Cd2Hg4ZnTe7 (#8), Sb_Te defect (site 4 of 7), substitution level 1/21 by PBEsol -> substitution energy E_sub 1.42 eV
La2CoZnBi (#123), H_i^{×} defect, 30-atom simulation cell, with respect to the elemental phases by MACE-MPA-0 (machine-learned potential) -> defect formation enthalpy ΔHf 0.43 eV
CuInTeS (#1) by r²SCAN -> elastic-constant Debye temperature TD 231.6 K
TaWSe4 (#187), Sb_W defect, substitution level 1/4 by r²SCAN -> density of states within about 0.4 eV of the Fermi energy 0.440 states/eV per atom
(110)-oriented V5MnFe4 surface (#123), film thickness 4.0 Å by PBEsol (remark: doubtful) -> maximum site-projected spin moment 0.161 Bohr magnetons
WMoSeTe3 (Pmn21), sheet, 1 layer by rVV10 -> enthalpy of formation -0.08 eV/atom
La2Ir4InAs3 (#115), Va_As^{×} defect (5-fold site), 30-atom simulation cell, with respect to the elemental phases by PBEsol -> defect formation enthalpy ΔHf 3.36 eV
Fe5Pt4Pd (#12) by r²SCAN -> density of states within about 0.4 eV of the Fermi energy 0.593 states/eV per atom, spin polarization P close to the Fermi level -50.08 %, maximum site-projected spin moment 3.196 Bohr magnetons
(010)-oriented Ca3Cu2O5 surface (#71), film thickness 7.6 Å by SevenNet-0 (machine-learned potential) -> surface energy per unit area 1.02 J m⁻²
NbCrB8 (#12) by PET-OMat-S (machine-learned potential) -> transverse acoustic velocity vT in polycrystalline form 6.592 km/s, elastic-constant Debye temperature TD 1064 K
SrMg7Al5 (#8), Va_Mg^{×} defect (next to 5 Al, 5 Mg and 2 Sr), supercell of 26 atoms by HSE06 -> density of states within about 0.4 eV of the Fermi energy 0.357 states/eV per atom
β-PtAl by HSE06 (remark: doubtful) -> density of states within about 0.4 eV of the Fermi energy 0.258 states/eV per atom
ZrPtZnIn, (110) film, about 9 Å thick, with Al for the outermost In by HSEsol -> ionization energy 4.50 eV
LaZnSi (#194), In_Zn defect, substitution level 1/12 by r2SCAN+SOC (remark: doubtful: it includes the strain energy of another functional's geometry) -> substitution energy E_sub 0.21 eV
Mo2Ru2CN (#6), N_Ru^{×} defect (next to 2 C and 1 N), supercell of 36 atoms by TM -> density of states within about 0.4 eV of the Fermi energy 0.621 states/eV per atom
willemite (zinc silicate), Au_Zn defect (site 1 of 2), substitution level 1/12 by LDA -> theoretical largest eigenvalue gap in the neighborhood of the Fermi level 1.900 eV, theoretical HOMO-LUMO gap 0.132 eV [measured: undoped Zn2SiO4 (willemite, R-3): band gap 5.4 eV]